{"formula": "vacuum-separated ZrO2 (001) slab containing 6 cation planes and constructed from the non-centrosymmetric orthorhombic structure (space group Pca2_1)", "case": "polar axis c, 1×2 cell, with 2 × (OH⁻ added on the positive face and H⁺ added on the negative face), doped with 1 Ta for Zr and 1 N for O per 53 Å² cell, dopants in the outermost cation layer at the polarization's negative face", "xc": "PBEsol on r2SCAN+rVV10 geometries", "remark": "the same calculation in r2SCAN+rVV10 missed its lab check", "segregation energy from the film's middle (negative if favorable) [eV per Ta]": -0.915}
{"formula": "free-standing (101) slab of tetragonal (P42/nmc) Hf0.5Zr0.5O2 with 6 cation layers", "case": "indexed on a 3.6 × 3.6 × 5.2 Å cell, Hf and Zr in alternate planes, bare, doped with 1 Ta for Hf and 1 N for O per 45 Å² cell, dopants in the outermost cation layer", "xc": "r2SCAN on r2SCAN+rVV10 geometries", "remark": "the same calculation in r2SCAN+rVV10 missed its lab check; the doped film is only metastable; the doped film is only metastable with the dopants in the middle", "segregation energy from the film's middle (negative if favorable) [eV per Ta]": -0.433}